DFT (r2SCAN) run on (010)-oriented ZrFeGe₂ surface (Pbam, #55) finished: vacuum work function = 3.57 eV